Ge3Si [P-1, No. 2], neutral germanium vacancy (next to 2 Ge and 2 Si), Si-rich environment, 32 atoms per supercell by DFT-PBEsol -> E_f 3.0 eV